First-principles data

DFT-PBEsol run on MoCo2B4 (001) (space group Immm), t_film = 6.2 Å finished: surface energy γ = 2.7 J m⁻²